First-principles data

Q: What does HSE06 give for BaMo$_{2}$O$_{8}$Tl$_{2}$ (R-3m)?
A: The lattice constant a is 6.162 Å, the lattice constant c is 22.04 Å, the density is 5.953 g/cm³, the mean distance to the nearest neighbour is 1.987 Å and the mean distance from Mo to its 4 nearest neighbours is 1.760 Å.

Q: What does MS2 give for NbSe (P-6m2)?
A: The calculated band gap is 0.00 eV.

Task: estimate the PBEsol result for the H$_\text{i}^{0}$ defect in tetragonal GeP (32-atom host supercell).
Answer: density of states within about 0.4 eV of the Fermi level 0.252 states/eV per atom

Task: estimate the B1WC result for diamond cubic Si (Fd-3m).
Answer: calculated widest gap near the Fermi level 1.385 eV and calculated gap between filled and empty levels 1.385 eV
As measured, it has a band gap of 1.11 eV (diamond, 298 K).